* Al1 H6 La1(112̄0) surface (space group #166), 16.1 Å thin film: r2SCAN valence band maximum below the vacuum level 5.6 eV
* TaN (tantalum nitride) (space group #189), (101̄0) slab, 7.4 Å thin film: LDA mean distance to the closest neighbouring atom 2.063 Å, extent of the slab's atomic coordinates along the surface normal 5.558 Å, minimum distance between any two atoms 2.030 Å
* Be2 Br3 Cl1 (space group #8): PBE+D3(BJ) average bond length from Cl to its 2 closest atoms 2.025 Å, average bond length from Br to its 2 closest atoms 2.189 Å
* wurtzite gallium nitride: HSE06@PBE theoretical bandgap energy 2.9 eV [measured: band gap = 3.39 eV (300 K)]
* Cu (space group Fm-3m), Pd substituting for Cu, 1 in 27: LDA (remark: doubtful) density of states within about 0.4 eV of the Fermi energy 0.270 states/eV per atom
* Ag1 Au1 Cu2 La4 Se8 (space group #3): PBEsol+D3(BJ) hole eff. mass (directional harmonic avg.) 0.839 mₑ
* ZrO2, (100) film, about 9 Å thick, with Hf for the outermost Zr: BLYP valence band maximum below the vacuum level 5.0 eV
* Se3 Te1 W2 (space group #164), neutral tellurium vacancy, 36-site supercell, all Δμ = 0 relative to the elemental phases: rev-vdW-DF2 ΔEf 2.0 eV
* LiAlSi (space group P4/nmm), neutral Li-on-Al antisite, 24-atom cell: PBEsol density of states within about 0.4 eV of the Fermi energy 0.206 states/eV per atom
* NbAs (space group I41md), (110) surface, 8.5 Å film: SCAN (remark: doubtful: it includes the strain energy of another functional's geometry) surface energy 2.0 J m⁻²
* Cr1 O4 Re1 (space group #215), substitutional nitrogen impurity at the oxygen site, dopant: N, 12.5%: r²SCAN+rVV10 net spin magnetisation per cell 9 μB, largest single-site spin moment (m_max) 3.161 μB
* rutile vanadium dioxide (space group #136): PBEsol density of states within about 0.2 eV of the Fermi energy 0.504 states/eV per atom, degree of spin polarisation around EF 83.22 %, largest single-site spin moment (m_max) 0.801 μB
* ZnCdNi4O8 (space group F-43m): PET-OMat-S (machine-learned potential) (remark: doubtful: the cell and its end members may not have kept one structure) excess enthalpy over a mechanical mixture of Fd3̄m CdNi₂O₄ and Fd3̄m ZnNi₂O₄ 12.85 meV per atom
* Ag (silver) (space group #166), substitutional gold (site 1 of 2), dopant: Au, 3.7%: r2SCAN density of states within about 0.4 eV of the Fermi energy 0.258 states/eV per atom
* CrB-type calcium monosilicide(100) surface (space group #63), 4.5 Å thin film: PET-OMat-S (machine-learned potential) surface energy 0.8 J m⁻²
* InMnO3 (space group P63/mmc), neutral Mn vacancy, 30-atom cell: HSE06 (remark: not the ground state) net spin magnetisation per cell 17 μB, largest single-site spin moment (m_max) 3.168 μB
* HfSnO4 (space group I41md): HSE06@PBE theoretical bandgap energy 4.1 eV
* Co₃Se₄ (tricobalt tetraselenide), (001) surface slab, thickness ≈ 11 Å, S substituted for the outermost Se: HSEsol (remark: doubtful: this k-mesh is coarse for a metal) electron work function 5.5 eV
* B3 Cs4 Ga1 Se12 (space group #1): PBE electron effective mass 1.11 mₑ
* As1 I1 Rh1 (space group #156), nanosheet, 1 layer thick: LDA density of states within about 0.2 eV of the Fermi energy 0.708 states/eV per atom
* In1 K1 S2(112̄0) surface (space group #166), 7.8 Å thin film: r2SCAN CBM depth below vacuum 2.5 eV
* GaAlAs2 (space group Cm): LDA (remark: doubtful: it includes the strain energy of another functional's geometry) ΔHf -0.4 eV per atom
* willemite-II silicon nitride, substitutional aluminum impurity at the silicon site, 1-in-12 replacement: PBE cell length a 6.521 Å, average distance from the dopant site to its 4 nearest neighbors 1.869 Å, per-atom volume change ΔV/V0 1.542 %
* Co3 Fe1 Ti4 (space group #229): PET-OMat-S (machine-learned potential) modulus of rigidity (Hill average) 65.23 GPa, Hill-averaged Young's modulus 172.1 GPa, highest zone-center phonon frequency of the computed cell 288.5 cm-1, excess enthalpy over a mechanical mixture of Pm3̄m TiFe and Pm3̄m TiCo 2.214 meV per atom, νH 0.319, longitudinal wave velocity of the polycrystalline aggregate 6.051 km/s